Calculated properties

Q: What does LDA give for a (010) thin film of Cr1 Mo1 (approx. thickness: 11 Å, orientation: {110} (parent cubic basis), substitution: Ta for outermost Cr)?
A: The density of states within about 0.2 eV of the Fermi energy is 0.878 states/eV per atom.

Q: What does LDA+SOC give for a (0001) thin film of Ca1 Y3 (approximately 11 Å in thickness, {0001}-oriented in the parent hexagonal frame, magnesium in place of the outermost calcium)?
A: The density of states within about 0.2 eV of the Fermi energy is 2.322 states/eV per atom.

Task: estimate the vdW-DF3-opt1 result for a (110) film of TiRh2Al3 (about 8 Å thick (on the ordered crystal's own axes), with Cu for the outermost Al).
Answer: density of states within about 0.2 eV of the Fermi energy 0.898 states/eV per atom

Q: What does r2SCAN+D3(BJ) give for the (001) face of P1 Sr2 in Fd$\bar{3}$m, no. 227 (12.5-Å-thick slab)?
A: The density of states within about 0.2 eV of the Fermi energy is 0.468 states/eV per atom.

Q: What does PBEsol give for the (010) face of Cr5 Mn1 Rh6 in Cmmm, no. 65 (11.3-Å-thick slab) (remark: not the ground state; doubtful)?
A: The density of states within about 0.2 eV of the Fermi energy is 1.278 states/eV per atom, the spin polarisation of the electronic states near the Fermi level is 14.04 % and the largest single-site spin moment (m$_{max}$) is 2.943 μB.

Q: What does HSE06 give for a (110) film of IrCoCuAl (about 8 Å thick)?
A: The density of states within about 0.2 eV of the Fermi energy is 0.344 states/eV per atom, the spin polarisation of the electronic states near the Fermi level is -0.19 % and the largest single-site spin moment (m$_{max}$) is 2.042 μB.

Q: What does PBEsol give for As1 Ga3 N1 Sb1 in Cm, no. 8?
A: The density of states within about 0.2 eV of the Fermi energy is 0.121 states/eV per atom, the Hill shear modulus is 41.76 GPa, the VRH-averaged elastic modulus E is 106.4 GPa, the ν$_{VRH}$ is 0.274, the longitudinal sound speed in the polycrystalline material is 4.781 km s⁻¹ and the polycrystalline shear wave velocity is 2.666 km s⁻¹.

Task: estimate the PBEsol result for the (100) face of Au1 La1 N1 in P4/nmm, no. 129 (9.1-Å-thick slab).
Answer: density of states within about 0.2 eV of the Fermi energy 0.243 states/eV per atom

Task: estimate the HSE06 result for O1 V1 in R$\bar{3}$m, no. 166.
Answer: density of states within about 0.2 eV of the Fermi energy 0.517 states/eV per atom and avg. Fermi velocity v$_{F}$ 6.093 10⁵ m/s

Task: estimate the r²SCAN result for Co1 Mn1 in Pmma, no. 51.
Answer: density of states within about 0.2 eV of the Fermi energy 0.827 states/eV per atom and avg. Fermi velocity v$_{F}$ 3.136 10⁵ m/s

Q: What does HSE06 give for the (10-10) surface of LaRh2 in P63/mmc (9.3 Å film)?
A: The density of states within about 0.2 eV of the Fermi energy is 0.486 states/eV per atom.

Task: estimate the HSE06 result for the (100) face of Ba1 Co2 Ge2 in I4/mmm, no. 139 (9.9-Å-thick slab).
Answer: density of states within about 0.2 eV of the Fermi energy 0.477 states/eV per atom

Task: estimate the HISS result for Sc2Zr3N4 in P-3m1 (remark: doubtful: the average over energy may be far from the value at the Fermi level itself, and can even change the other way).
Answer: density of states within about 0.2 eV of the Fermi energy 0.252 states/eV per atom

Q: What does r2SCAN+SOC give for the (110) surface of MgYPdAu in F-43m (11.9 Å film)?
A: The density of states within about 0.2 eV of the Fermi energy is 0.563 states/eV per atom.

Task: estimate the PBEsol result for the (110) face of Al1 Mo1 in Fd$\bar{3}$m, no. 227 (4.4-Å-thick slab).
Answer: density of states within about 0.2 eV of the Fermi energy 1.143 states/eV per atom

Task: estimate the r2SCAN+rVV10 result for As2 Fe1 Nb6 in P$\bar{6}$2m, no. 189.
Answer: density of states within about 0.2 eV of the Fermi energy 0.687 states/eV per atom

Q: What does HSE06 give for the (010) surface of PdAu2Sn4 in C2/m (10.4 Å film)?
A: The density of states within about 0.2 eV of the Fermi energy is 0.358 states/eV per atom.

Task: estimate the PBEsol result for a sheet of Hf2Se3Te in Pm (2 layers).
Answer: density of states within about 0.2 eV of the Fermi energy 0.125 states/eV per atom

Q: What does r2SCAN+D3(BJ)-ATM give for Cs2 F6 Ru1 Tl1 in Fm$\bar{3}$m, no. 225 (remark: doubtful: the run may have ended in a false, metastable or unconverged electronic or spin state)?
A: The density of states within about 0.2 eV of the Fermi energy is 0.830 states/eV per atom and the spin polarisation of the electronic states near the Fermi level is -100 %.

Task: estimate the SOGGA result for rock-salt ScAs.
Answer: density of states within about 0.2 eV of the Fermi energy 0.142 states/eV per atom

Q: What does WC give for the (110) face of Au2 Ba1 In1 Sn1 in P4/nmm, no. 129 (9.8-Å-thick slab)?
A: The density of states within about 0.2 eV of the Fermi energy is 0.456 states/eV per atom.

Q: What does HSE06 give for the (100) surface of MoSi2-type Au2Al in I4/mmm (11.7 Å film)?
A: The density of states within about 0.2 eV of the Fermi energy is 0.209 states/eV per atom.

Task: estimate the r²SCAN result for La3BiSe2 in P-3m1.
Answer: density of states within about 0.2 eV of the Fermi energy 0.482 states/eV per atom

Q: What does HISS give for Au1 Ba1 Pd2 in R$\bar{3}$m, no. 166?
A: The density of states within about 0.2 eV of the Fermi energy is 0.249 states/eV per atom and the avg. Fermi velocity v$_{F}$ is 10.91 10⁵ m/s.